Computed values

- Ru(101̄0) (clean surface), inhibitor layer of aniline (bound by aniline → C6H6N* + ½ H2), in-plane cell area 0.92 nm²: RPBE//r²SCAN+rVV10 (remark: r2SCAN+rVV10 missed its lab check on layers' densities and losses; its electronic state is in doubt; this form may be reached only by further steps) reaction energy per added molecule (from 0 to 1.1 per nm²) -0.94 eV
- amorphous HfO2 with 6.7 OH per nm², HfCl4 adsorbed on a full inhibitor layer of butanoic acid (bound by nPrCOOH + OH* → C4H7O2* + H2O; 5.0 per nm²), 1.19 nm² cell: optB88-vdW//r²SCAN+rVV10 (remark: not checked against measurements; one patch of a glass that a learned potential made) molecular adsorption energy (negative if bound) -0.63 eV
- bare Cu(111), reaction SiH3(NSi2H6) → SiH3* + NSi2H6* at a full inhibitor layer of butanethiol (bound by BuSH → C4H9S* + ½ H2; 6.1 per nm²), less one molecule per cell,, 1.48 nm² cell: optB88-vdW//r²SCAN+rVV10 (remark: not checked against measurements; includes a rearrangement of the surface; other bonds change too; the inhibitors move aside, over an unknown barrier) reaction energy (from the separated reactants to the adsorbed products) 1.40 eV
- amorphous Si3N4 with 4.3 NH2 and 4.3 NH per nm², reaction [C8H17O3P]H* + Hf(NMe2)4 → [C8H17O3P]Hf(NMe2)3* + HNMe2 (Hf(NMe2)4 = tetrakis(dimethylamido)hafnium) at a full inhibitor layer of octylphosphonic acid (bound by OctPO3H2 + NH2* → PC8H18O3* + NH3; 4.3 per nm²), less one molecule per cell,, 1.16 nm² cell: optB88-vdW//r²SCAN+rVV10 (remark: not checked against measurements; its edge-sharing tetrahedra may be unusually reactive; one patch of a glass that a learned potential made; the reference layer relaxed to a lower form; the slab has a lower form) reaction energy (from the separated reactants to the adsorbed products) -0.55 eV, reaction energy (from the separated reactants to the separated products) 0.19 eV
- pristine (100) surface of TiN, reaction Ru(acac)2(CO)2 → C12H13O6Ru* + H* (by C-H scission, with the H going to the surface's N; Ru(acac)2(CO)2 = bis(acetylacetonato)dicarbonylruthenium), in-plane cell area 1.78 nm²: RPBE//r²SCAN+rVV10 (remark: r2SCAN+rVV10 missed its lab check on barriers) transition-state energy (relative to the separated reactants) 1.50 eV
- a-Al₂O₃ with a surface OH coverage of 7.2 per nm², reaction O-H* + WOCl4 → O-WOCl3* + HCl at a full inhibitor layer of aniline (bound by aniline + OH* → C6H6N* + H2O; 4.5 per nm²), 1.11 nm² supercell, gas pressure 10 Pa: transition-state theory on r²SCAN+rVV10 (remark: not checked against measurements; from a constrained structure, not a true saddle; its electronic state is in doubt; one patch of a glass that a learned potential made; the final products' energy is unknown; the slab has a lower form; with estimated vibrations) log10 of the net rate per site in s⁻¹, ignoring competing reactions (250 °C) -34.7, log10 of the net rate per site in s⁻¹, ignoring competing reactions (400 °C) -27.1, log10 of the net rate per site in s⁻¹, ignoring competing reactions (550 °C) -22.3
- Si(100)-(2×1) surface with one OH and one H per dimer and all OH groups aligned on one side of the row, reaction O-H* + Hf(MeCp)2Me(OMe) → O-Hf(MeCp)2(OMe)* + CH4 (Hf(MeCp)2Me(OMe) = methoxo(methyl)bis(methylcyclopentadienyl)hafnium), in-plane cell area 1.18 nm²: r²SCAN+rVV10 (remark: not checked against measurements) reaction energy (from the separated reactants to the adsorbed products) -2.79 eV, reaction energy (from the separated reactants to the separated products) -2.62 eV, desorption energy of the gaseous product 0.17 eV
- hydroxylated (0001) face of hexagonal wurtzite ZnO with OH in bridging positions at 5.6 groups per nm², reaction Hf(NEtMe)4 → Hf(NEtMe)3* + NEtMe* (with further changes of bonds; Hf(NEtMe)4 = tetrakis(ethylmethylamido)hafnium), 1.08 nm² supercell, gas pressure 10 Pa: transition-state theory on rev-vdW-DF2//r²SCAN+rVV10 (remark: this method missed its lab check on sticking probabilities; crowded by its periodic images; includes a rearrangement of the surface; other bonds change too; the polar slab has an unscreened field) log10 of the net rate per site in s⁻¹, ignoring competing reactions (150 °C) 4.1, log10 of the net rate per site in s⁻¹, ignoring competing reactions (250 °C) 4.0, log10 of the net rate per site in s⁻¹, ignoring competing reactions (350 °C) 4.0, log10 of the net rate per site in s⁻¹, ignoring competing reactions (450 °C) 1.9
- W(110) (clean surface), reaction Hf(NMe2)4 → C8H23HfN4* + H* (by C-H scission; Hf(NMe2)4 = tetrakis(dimethylamido)hafnium) at a full inhibitor layer of phenylphosphonic acid (bound by PhPO3H2 → PC6H6O3* + ½ H2; 2.0 per nm²), less one molecule per cell,, 1.48 nm² supercell, gas pressure 10 Pa: transition-state theory on optB88-vdW//r²SCAN+rVV10 (remark: not checked against measurements; with estimated vibrations) Arrhenius activation energy of the reaction from the adsorbed state (250 °C) 0.34 eV, log10 of the rate constant of the reaction from the adsorbed state in s⁻¹ (250 °C) 9.8, log10 of the reverse rate constant in s⁻¹ (250 °C) 6.8, log10 of the reaction probability per collision (250 °C) 0.0
- wurtzite CoO(0001) with 5.7 bridging OH per nm² (a model of native cobalt oxide), reaction O-H* + HfCl4 → O-HfCl3* + HCl at a full inhibitor layer of butylphosphonic acid (bound by BuPO3H2 → PC4H10O3* + H*; 2.8 per nm²), less one molecule per cell,, in-plane cell area 1.40 nm²: optB88-vdW//r²SCAN+rVV10 (remark: not checked against measurements; from a constrained structure, not a true saddle; this method nearly closes the oxide's gap) transition-state energy (relative to the separated reactants) -1.59 eV, activation barrier (from the adsorbed state) 1.40 eV, shift of the transition-state energy by the inhibitor (inhibited less uninhibited surface, each at its best site) 0.68 eV
- α-cristobalite SiO2(101) with 4.9 OCH3 per nm², reaction OMe* + MoOCl4 → MoOCl4(OMe)* (bound by one of its O in the place of that OMe), 1.63 nm² cell, gas at 10 Pa: transition-state theory on optB88-vdW//r²SCAN+rVV10 (remark: r2SCAN+rVV10 missed its lab check on sticking probabilities; an unconfirmed saddle; the product can fall back, so it assumes a further step that takes 1 s; with estimated vibrations) log10 of the net rate per site in s⁻¹, ignoring competing reactions (150 °C) -8.2, log10 of the net rate per site in s⁻¹, ignoring competing reactions (250 °C) -9.2, log10 of the net rate per site in s⁻¹, ignoring competing reactions (350 °C) -10.0, log10 of the net rate per site in s⁻¹, ignoring competing reactions (450 °C) -10.6
- bare Ge(100), with buckled dimers (p(2×2)), reaction Ge2H6 → GeH3* + GeH3*, 1.28 nm² cell, gas at 10 Pa: transition-state theory on optB88-vdW//r²SCAN+rVV10 (remark: r2SCAN+rVV10 missed its lab check on sticking probabilities; a lower path may exist; an approximate top, which may be no true saddle) log10 of the net rate per site in s⁻¹, ignoring competing reactions (150 °C) -0.5, log10 of the net rate per site in s⁻¹, ignoring competing reactions (250 °C) -0.3, log10 of the net rate per site in s⁻¹, ignoring competing reactions (350 °C) -0.2, log10 of the net rate per site in s⁻¹, ignoring competing reactions (450 °C) -0.2
- bare cubic TaN(100), distorted, reaction [C4H12NSi]* + Ta(NMe2)5 → NMe2* + [C4H12NSi]Ta(NMe2)4* (Ta(NMe2)5 = pentakis(dimethylamido)tantalum) at a full inhibitor layer of bis(dimethylamino)dimethylsilane (bound by SiMe2(NMe2)2 → SiC4H12N* + C2H6N*; 1.3 per nm²), 1.54 nm² supercell, gas pressure 10 Pa: transition-state theory on optB88-vdW//r²SCAN+rVV10 (remark: not checked against measurements; from a constrained structure, not a true saddle; its electronic state is in doubt; the final products' energy is unknown; the ideal slab's distortion is peculiar to this cell; with estimated vibrations) log10 of the net rate per site in s⁻¹, ignoring competing reactions (150 °C) -63.6, log10 of the net rate per site in s⁻¹, ignoring competing reactions (250 °C) -52.5, log10 of the net rate per site in s⁻¹, ignoring competing reactions (350 °C) -45.0
- amorphous Si₂N₂O surface terminated with 1.7 NH₂, 3.4 OH and 3.4 NH groups per nm², tetrakis(tert-butoxo)hafnium adsorbed, 1.18 nm² supercell, gas pressure 10 Pa: transition-state theory on r²SCAN+rVV10 (remark: not checked against measurements; a lower, reacted state exists; crowded by its periodic images; one patch of a glass that a learned potential made; the slab has a lower form) log10 of the equilibrium fractional coverage by the intact molecule, ignoring reactions (250 °C) -6.7